Relaxed structures from a DFT study of Fe on Al's site at the Sb core of the 30° Shockley partial in AlSb (F-43m)

They can include metastable forms and reference structures, such as a clean host or a free molecule. Learned potentials proposed many of the starting structures, and made any amorphous part.

The defect in the perfect supercell (Al287FeSb288, net moment 5 μB), relaxed in r2SCAN:
576
Lattice="22.7057 -21.4071 0 22.7057 21.4071 0 0 0 17.4789" pbc="T T T"
Sb 22.706 -18.734 0
Al 25.229 -17.842 0
Sb 17.661 -15.166 0
Sb 25.23 -15.166 0
Al 20.183 -14.274 0
Al 27.753 -14.274 0
Sb 12.614 -11.598 0
Sb 20.184 -11.598 0
Sb 27.753 -11.598 0
Al 15.137 -10.706 0
Al 22.707 -10.706 0
Al 30.276 -10.706 0
Sb 15.137 -8.03 0
Sb 22.707 -8.03 0
Sb 30.278 -8.03 -0.001
Al 10.091 -7.138 0
Al 17.66 -7.138 0
Al 25.23 -7.138 0
Sb 10.091 -4.463 0
Sb 17.66 -4.462 0
Sb 25.229 -4.462 0
Sb 32.8 -4.464 -0.002
Al 5.045 -3.571 0
Al 12.614 -3.57 0
Al 20.183 -3.57 0
Al 27.752 -3.571 -0.001
Sb 5.046 -0.895 0
Sb 12.614 -0.894 0
Sb 20.182 -0.895 0
Sb 27.751 -0.895 0
Sb 42.888 -0.895 0
Al 0 -0.003 0
Al 7.569 -0.002 0
Al 15.137 -0.002 0
Al 22.705 -0.003 0
Al 30.274 -0.003 0
Al 37.844 -0.002 0.001
Sb 7.569 2.674 0
Sb 15.137 2.674 0
Sb 22.705 2.673 0
Sb 30.274 2.673 0
Sb 37.843 2.674 0
Al 10.092 3.567 0
Al 17.659 3.567 0
Al 25.228 3.565 0
Al 32.797 3.565 -0.001
Al 40.366 3.566 0.001
Sb 10.093 6.243 0
Sb 17.659 6.243 -0.001
Sb 25.227 6.241 0
Sb 32.797 6.241 0
Al 12.615 7.138 0
Al 20.182 7.134 0
Al 27.75 7.133 0
Al 35.32 7.133 0
Sb 12.615 9.814 -0.001
Sb 20.182 9.809 0
Sb 27.75 9.809 0
Al 22.704 10.701 0
Al 30.273 10.7 0
Sb 22.704 13.377 -0.001
Sb 30.273 13.376 0
Al 17.651 14.267 -0.002
Al 25.227 14.269 0
Sb 25.228 16.945 0
Al 20.18 17.836 -0.001
Al 21.445 -17.842 2.185
Sb 21.445 -15.166 2.185
Sb 29.014 -15.166 2.185
Al 16.399 -14.274 2.185
Al 23.968 -14.274 2.185
Sb 16.399 -11.598 2.185
Sb 23.968 -11.598 2.185
Sb 31.537 -11.598 2.185
Al 11.352 -10.706 2.185
Al 18.922 -10.706 2.185
Al 26.491 -10.706 2.185
Sb 11.352 -8.031 2.185
Sb 18.922 -8.03 2.185
Sb 26.493 -8.03 2.184
Sb 34.061 -8.029 2.183
Al 13.875 -7.138 2.185
Al 21.445 -7.138 2.185
Al 29.016 -7.137 2.185
Al 36.585 -7.14 2.179
Sb 6.307 -4.463 2.185
Sb 13.875 -4.463 2.185
Sb 21.444 -4.462 2.185
Sb 29.014 -4.462 2.184
Sb 36.582 -4.463 2.182
Al 8.829 -3.571 2.185
Al 16.398 -3.57 2.185
Al 23.967 -3.571 2.185
Al 31.537 -3.571 2.183
Al 39.104 -3.571 2.184
Sb 1.261 -0.895 2.185
Sb 8.83 -0.895 2.185
Sb 16.398 -0.894 2.185
Sb 23.967 -0.895 2.185
Sb 31.536 -0.895 2.184
Sb 39.105 -0.895 2.185
Al 3.784 -0.003 2.185
Al 11.352 -0.002 2.185
Al 18.921 -0.002 2.185
Al 26.49 -0.003 2.184
Al 34.06 -0.005 2.183
Al 41.627 -0.002 2.185
Sb 3.785 2.673 2.185
Sb 11.353 2.674 2.185
Sb 18.92 2.674 2.185
Sb 26.489 2.673 2.185
Sb 34.06 2.672 2.183
Sb 41.628 2.674 2.185
Al 6.308 3.565 2.185
Al 13.875 3.567 2.184
Al 21.443 3.565 2.185
Al 29.012 3.565 2.185
Al 36.582 3.566 2.185
Sb 13.875 6.243 2.184
Sb 21.443 6.241 2.185
Sb 29.012 6.241 2.185
Sb 36.582 6.242 2.185
Al 8.831 7.134 2.185
Al 16.397 7.136 2.183
Al 23.966 7.133 2.185
Al 31.535 7.132 2.185
Sb 16.397 9.812 2.183
Sb 23.966 9.809 2.185
Sb 31.535 9.808 2.185
Al 11.354 10.702 2.185
Al 18.919 10.702 2.184
Al 26.489 10.7 2.185
Sb 18.918 13.377 2.184
Sb 26.488 13.376 2.185
Al 21.442 14.27 2.183
Al 29.012 14.268 2.185
Sb 21.443 16.945 2.184
Al 23.966 17.837 2.184
Sb 22.706 -18.734 4.37
Al 25.229 -17.842 4.37
Sb 17.661 -15.165 4.37
Sb 25.229 -15.166 4.37
Al 20.184 -14.274 4.37
Al 27.752 -14.274 4.37
Sb 12.614 -11.598 4.37
Sb 20.184 -11.598 4.37
Sb 27.752 -11.598 4.37
Al 15.137 -10.706 4.37
Al 22.707 -10.706 4.37
Al 30.275 -10.706 4.37
Sb 15.137 -8.03 4.37
Sb 22.707 -8.03 4.369
Sb 30.276 -8.03 4.37
Al 10.091 -7.139 4.37
Al 17.66 -7.138 4.37
Al 25.23 -7.138 4.37
Al 32.799 -7.138 4.369
Sb 10.091 -4.463 4.37
Sb 17.66 -4.462 4.37
Sb 25.229 -4.462 4.37
Sb 32.798 -4.462 4.369
Sb 40.365 -4.461 4.369
Al 5.045 -3.571 4.369
Al 12.614 -3.57 4.37
Al 20.183 -3.57 4.37
Al 27.752 -3.571 4.369
Al 35.321 -3.571 4.367
Sb 5.045 -0.895 4.37
Sb 12.614 -0.894 4.37
Sb 20.182 -0.894 4.37
Sb 27.752 -0.895 4.369
Sb 35.321 -0.895 4.369
Sb 42.889 -0.894 4.37
Al 0 -0.003 4.37
Al 7.568 -0.003 4.37
Al 15.136 -0.002 4.37
Al 22.705 -0.003 4.37
Al 30.275 -0.003 4.369
Al 37.843 -0.002 4.37
Sb 7.569 2.673 4.37
Sb 15.136 2.674 4.369
Sb 22.705 2.673 4.37
Sb 30.274 2.672 4.369
Sb 37.843 2.674 4.37
Al 10.091 3.566 4.37
Al 17.659 3.566 4.369
Al 25.228 3.565 4.37
Al 32.798 3.563 4.369
Al 40.366 3.566 4.37
Sb 10.092 6.242 4.37
Sb 17.658 6.243 4.369
Sb 25.227 6.241 4.37
Sb 32.797 6.24 4.369
Al 12.614 7.134 4.37
Al 20.181 7.134 4.369
Al 27.75 7.133 4.37
Al 35.32 7.133 4.37
Sb 12.614 9.81 4.37
Sb 20.181 9.809 4.369
Sb 27.75 9.809 4.37
Al 15.137 10.702 4.369
Al 22.704 10.701 4.369
Al 30.273 10.7 4.37
Sb 15.137 13.378 4.37
Sb 22.703 13.377 4.369
Sb 30.273 13.376 4.37
Al 17.659 14.27 4.37
Al 25.227 14.269 4.369
Sb 25.227 16.944 4.369
Al 20.182 17.837 4.37
Al 21.445 -17.842 6.554
Sb 21.445 -15.166 6.555
Sb 29.014 -15.166 6.555
Al 16.399 -14.274 6.555
Al 23.968 -14.274 6.555
Sb 16.399 -11.598 6.555
Sb 23.968 -11.598 6.555
Sb 31.537 -11.598 6.555
Al 11.352 -10.707 6.555
Al 18.922 -10.706 6.555
Al 26.491 -10.706 6.555
Sb 11.352 -8.031 6.555
Sb 18.922 -8.03 6.555
Sb 26.492 -8.03 6.555
Sb 34.059 -8.03 6.555
Al 13.875 -7.138 6.554
Al 21.445 -7.138 6.554
Al 29.015 -7.138 6.555
Al 36.58 -7.136 6.556
Sb 6.306 -4.463 6.554
Sb 13.875 -4.462 6.554
Sb 21.444 -4.463 6.554
Sb 29.014 -4.463 6.554
Sb 36.582 -4.461 6.554
Al 8.829 -3.571 6.554
Al 16.398 -3.57 6.554
Al 23.967 -3.571 6.554
Al 31.537 -3.571 6.554
Al 39.105 -3.57 6.554
Sb 1.262 -0.895 6.554
Sb 8.83 -0.895 6.554
Sb 16.398 -0.894 6.554
Sb 23.967 -0.895 6.554
Sb 31.536 -0.895 6.554
Sb 39.105 -0.894 6.554
Al 3.784 -0.003 6.555
Al 11.352 -0.002 6.554
Al 18.921 -0.002 6.554
Al 26.49 -0.003 6.554
Al 34.059 -0.004 6.554
Al 41.627 -0.002 6.555
Sb 3.785 2.673 6.555
Sb 11.353 2.674 6.555
Sb 18.92 2.674 6.554
Sb 26.489 2.673 6.554
Sb 34.059 2.672 6.554
Sb 41.628 2.674 6.555
Al 6.308 3.565 6.554
Al 13.875 3.566 6.555
Al 21.443 3.565 6.554
Al 29.013 3.564 6.554
Al 36.582 3.566 6.555
Sb 13.875 6.242 6.555
Sb 21.443 6.241 6.554
Sb 29.012 6.24 6.554
Sb 36.582 6.241 6.555
Al 8.831 7.134 6.555
Al 16.398 7.134 6.555
Al 23.966 7.133 6.554
Al 31.536 7.131 6.554
Sb 16.398 9.81 6.555
Sb 23.965 9.809 6.554
Sb 31.535 9.808 6.554
Al 11.354 10.702 6.555
Al 18.92 10.702 6.555
Al 26.488 10.701 6.554
Sb 18.92 13.377 6.555
Sb 26.488 13.377 6.554
Al 21.443 14.269 6.555
Al 29.011 14.268 6.554
Sb 21.444 16.945 6.554
Al 23.966 17.837 6.554
Sb 22.706 -18.734 8.739
Al 25.229 -17.842 8.74
Sb 17.661 -15.165 8.74
Sb 25.229 -15.166 8.74
Al 20.184 -14.274 8.74
Al 27.752 -14.274 8.74
Sb 12.614 -11.598 8.74
Sb 20.184 -11.598 8.74
Sb 27.752 -11.598 8.74
Al 15.137 -10.706 8.74
Al 22.707 -10.706 8.74
Al 30.275 -10.706 8.74
Sb 15.137 -8.03 8.739
Sb 22.707 -8.03 8.74
Sb 30.276 -8.03 8.74
Al 10.091 -7.139 8.739
Al 17.66 -7.138 8.74
Al 25.23 -7.138 8.74
Al 32.799 -7.138 8.742
Sb 10.091 -4.463 8.739
Sb 17.66 -4.462 8.739
Sb 25.229 -4.463 8.739
Sb 32.798 -4.462 8.74
Sb 40.365 -4.461 8.74
Al 5.045 -3.571 8.739
Al 12.614 -3.57 8.739
Al 20.183 -3.571 8.739
Al 27.752 -3.571 8.739
Al 35.321 -3.571 8.74
Sb 5.045 -0.895 8.74
Sb 12.614 -0.895 8.739
Sb 20.182 -0.895 8.739
Sb 27.751 -0.895 8.739
Sb 35.321 -0.895 8.739
Sb 42.889 -0.894 8.739
Al 0 -0.003 8.739
Al 7.568 -0.003 8.739
Al 15.136 -0.002 8.74
Al 22.705 -0.003 8.739
Al 30.274 -0.003 8.739
Al 37.844 -0.002 8.74
Sb 7.569 2.673 8.739
Sb 15.136 2.674 8.74
Sb 22.705 2.673 8.739
Sb 30.274 2.673 8.739
Sb 37.843 2.674 8.74
Al 10.092 3.566 8.74
Al 17.659 3.566 8.74
Al 25.228 3.565 8.739
Al 32.797 3.564 8.739
Al 40.366 3.566 8.74
Sb 10.092 6.242 8.74
Sb 17.659 6.243 8.74
Sb 25.227 6.241 8.739
Sb 32.797 6.24 8.74
Al 12.614 7.134 8.74
Al 20.182 7.134 8.74
Al 27.75 7.132 8.739
Al 35.32 7.133 8.74
Sb 12.614 9.81 8.74
Sb 20.181 9.809 8.74
Sb 27.75 9.808 8.739
Al 15.137 10.703 8.741
Al 22.704 10.701 8.74
Al 30.273 10.7 8.739
Sb 15.136 13.378 8.742
Sb 22.703 13.377 8.74
Sb 30.273 13.376 8.739
Al 17.659 14.27 8.74
Al 25.227 14.269 8.74
Sb 25.227 16.944 8.74
Al 20.182 17.837 8.739
Al 21.445 -17.842 10.924
Sb 21.445 -15.166 10.924
Sb 29.014 -15.166 10.925
Al 16.399 -14.274 10.925
Al 23.968 -14.274 10.925
Sb 16.399 -11.598 10.924
Sb 23.968 -11.598 10.925
Sb 31.537 -11.597 10.925
Al 11.352 -10.706 10.924
Al 18.922 -10.706 10.925
Al 26.492 -10.706 10.925
Sb 11.352 -8.031 10.924
Sb 18.922 -8.03 10.924
Sb 26.493 -8.03 10.925
Sb 34.061 -8.029 10.928
Al 13.875 -7.138 10.924
Al 21.445 -7.138 10.924
Al 29.016 -7.137 10.925
Al 36.585 -7.139 10.935
Sb 6.306 -4.463 10.924
Sb 13.875 -4.463 10.924
Sb 21.444 -4.463 10.924
Sb 29.013 -4.462 10.924
Sb 36.582 -4.463 10.925
Al 8.829 -3.571 10.924
Al 16.398 -3.57 10.924
Al 23.967 -3.571 10.924
Al 31.536 -3.571 10.925
Al 39.104 -3.57 10.925
Sb 1.261 -0.895 10.924
Sb 8.83 -0.895 10.924
Sb 16.398 -0.894 10.924
Sb 23.967 -0.895 10.924
Sb 31.536 -0.895 10.925
Sb 39.105 -0.894 10.924
Al 3.784 -0.003 10.925
Al 11.352 -0.002 10.924
Al 18.921 -0.002 10.924
Al 26.489 -0.003 10.924
Al 34.058 -0.003 10.923
Al 41.627 -0.002 10.924
Sb 3.785 2.673 10.925
Sb 11.353 2.674 10.925
Sb 18.92 2.674 10.924
Sb 26.489 2.673 10.924
Sb 34.059 2.673 10.925
Sb 41.628 2.674 10.924
Al 6.308 3.565 10.924
Al 13.875 3.567 10.925
Al 21.443 3.565 10.924
Al 29.012 3.565 10.924
Al 36.582 3.566 10.924
Sb 13.875 6.243 10.925
Sb 21.443 6.241 10.924
Sb 29.012 6.241 10.924
Sb 36.582 6.242 10.925
Al 8.831 7.134 10.925
Al 16.397 7.136 10.926
Al 23.966 7.133 10.924
Al 31.535 7.132 10.924
Sb 16.396 9.813 10.928
Sb 23.966 9.809 10.924
Sb 31.535 9.808 10.924
Al 11.354 10.702 10.926
Al 18.919 10.702 10.925
Al 26.489 10.7 10.924
Sb 18.918 13.378 10.926
Sb 26.488 13.376 10.924
Al 21.442 14.27 10.926
Al 29.012 14.268 10.924
Sb 21.443 16.945 10.925
Al 23.966 17.837 10.925
Sb 22.706 -18.734 13.109
Al 25.229 -17.842 13.109
Sb 17.66 -15.165 13.109
Sb 25.23 -15.166 13.11
Al 20.184 -14.274 13.109
Al 27.753 -14.274 13.11
Sb 12.614 -11.598 13.109
Sb 20.184 -11.598 13.109
Sb 27.753 -11.598 13.11
Al 15.137 -10.706 13.109
Al 22.707 -10.706 13.109
Al 30.276 -10.705 13.11
Sb 15.137 -8.03 13.109
Sb 22.707 -8.03 13.109
Sb 30.278 -8.03 13.111
Al 10.091 -7.138 13.109
Al 17.66 -7.138 13.109
Al 25.23 -7.138 13.109
Al 32.805 -7.14 13.117
Sb 10.091 -4.463 13.109
Sb 17.66 -4.462 13.109
Sb 25.229 -4.462 13.109
Sb 32.798 -4.463 13.11
Sb 40.363 -4.463 13.11
Al 5.045 -3.571 13.109
Al 12.614 -3.57 13.109
Al 20.183 -3.57 13.109
Al 27.752 -3.57 13.109
Al 35.321 -3.571 13.11
Sb 5.046 -0.895 13.109
Sb 12.614 -0.894 13.109
Sb 20.182 -0.894 13.109
Sb 27.751 -0.895 13.109
Sb 35.321 -0.893 13.109
Sb 42.888 -0.895 13.109
Al 0 -0.003 13.109
Al 7.569 -0.002 13.109
Al 15.137 -0.002 13.109
Al 22.705 -0.003 13.109
Al 30.274 -0.003 13.109
Al 37.844 -0.002 13.108
Sb 7.569 2.674 13.109
Sb 15.137 2.674 13.109
Sb 22.705 2.673 13.109
Sb 30.274 2.673 13.109
Sb 37.843 2.674 13.11
Al 10.092 3.567 13.109
Al 17.659 3.567 13.109
Al 25.228 3.565 13.109
Al 32.797 3.565 13.109
Al 40.366 3.566 13.109
Sb 10.093 6.243 13.11
Sb 17.659 6.243 13.11
Sb 25.227 6.241 13.109
Sb 32.797 6.241 13.109
Al 12.615 7.138 13.11
Al 20.182 7.134 13.109
Al 27.75 7.133 13.109
Al 35.32 7.133 13.109
Sb 12.616 9.814 13.111
Sb 20.182 9.81 13.109
Sb 27.75 9.809 13.109
Al 15.136 10.716 13.113
Al 22.704 10.701 13.109
Al 30.273 10.7 13.109
Sb 15.119 13.394 13.145
Sb 22.704 13.377 13.11
Sb 30.273 13.376 13.109
Al 17.651 14.268 13.111
Al 25.227 14.269 13.109
Sb 25.228 16.945 13.109
Al 20.18 17.836 13.109
Al 21.445 -17.843 15.294
Sb 21.444 -15.167 15.294
Sb 29.015 -15.165 15.294
Al 16.399 -14.274 15.294
Al 23.968 -14.275 15.294
Sb 16.399 -11.598 15.294
Sb 23.968 -11.598 15.294
Sb 31.539 -11.595 15.294
Al 11.352 -10.706 15.294
Al 18.922 -10.706 15.294
Al 26.491 -10.706 15.294
Al 34.061 -10.693 15.295
Sb 11.352 -8.03 15.294
Sb 18.922 -8.03 15.294
Sb 26.492 -8.03 15.294
Sb 34.098 -8.015 15.295
Al 13.876 -7.138 15.294
Al 21.445 -7.138 15.294
Al 29.015 -7.138 15.294
Fe 36.582 -7.133 15.297
Sb 6.307 -4.463 15.294
Sb 13.875 -4.462 15.294
Sb 21.444 -4.462 15.294
Sb 29.014 -4.462 15.294
Sb 36.578 -4.498 15.288
Al 8.829 -3.57 15.294
Al 16.398 -3.57 15.294
Al 23.967 -3.57 15.294
Al 31.537 -3.571 15.294
Al 39.095 -3.574 15.293
Sb 1.261 -0.895 15.294
Sb 8.83 -0.895 15.294
Sb 16.398 -0.894 15.294
Sb 23.967 -0.895 15.294
Sb 31.535 -0.895 15.294
Sb 39.101 -0.896 15.294
Al 3.784 -0.002 15.294
Al 11.353 -0.002 15.294
Al 18.921 -0.002 15.294
Al 26.49 -0.003 15.294
Al 34.058 -0.003 15.294
Al 41.626 -0.005 15.294
Sb 3.785 2.674 15.294
Sb 11.353 2.674 15.294
Sb 18.921 2.674 15.294
Sb 26.489 2.673 15.294
Sb 34.059 2.673 15.294
Sb 41.626 2.672 15.294
Al 6.308 3.566 15.294
Al 13.876 3.567 15.294
Al 21.444 3.566 15.294
Al 29.012 3.565 15.294
Al 36.581 3.566 15.294
Sb 13.876 6.243 15.294
Sb 21.443 6.241 15.294
Sb 29.012 6.241 15.294
Sb 36.582 6.241 15.294
Al 8.832 7.135 15.294
Al 16.398 7.138 15.294
Al 23.966 7.133 15.294
Al 31.535 7.133 15.294
Sb 16.396 9.814 15.294
Sb 23.966 9.809 15.294
Sb 31.535 9.809 15.294
Al 18.92 10.702 15.294
Al 26.489 10.701 15.294
Sb 18.918 13.377 15.294
Sb 26.489 13.377 15.294
Al 21.441 14.269 15.294
Al 29.012 14.268 15.294
Sb 21.442 16.945 15.294
Al 23.966 17.836 15.294
Sb 15.118 13.393 17.449
Al 32.804 -7.14 17.472
Sb 40.363 -4.463 17.477
Al 35.324 -3.576 17.471
Sb 35.323 -0.898 17.476
Al 15.136 10.715 17.477
